According to optB88-vdW//r²SCAN+rVV10, the reaction Si(OH)(OtBu)3 → Si(OtBu)3* + OH* (Si(OH)(OtBu)3 = tris(tert-butoxy)(hydroxy)silane) at a full inhibitor layer of aniline (bound by aniline → C6H6N* + ½ H2; 2.7 per nm²) on clean W(110) surface (in-plane cell area 1.48 nm²) (remark: not checked against measurements) has a reaction energy (from the separated reactants to the adsorbed products) of -0.78 eV.

At the ωB97M-V//r²SCAN+rVV10 level, the reaction O-H* + HfCl4 → O-HfCl3* + HCl at a full inhibitor layer of (dimethylamino)trimethylsilane (bound by SiMe3(NMe2) + H* → SiC3H9* + C2H7N; 3.1 per nm²), less one molecule per cell, on hydroxyl-covered (-111) face of monoclinic-phase HfO2 with 2.3 singly coordinated and 2.3 bridging OH species per nm² (in-plane cell area 1.31 nm²) (remark: not checked against measurements; the reference layer relaxed to a lower form) shows a reaction energy (from the separated reactants to the separated products) of -1.69 eV.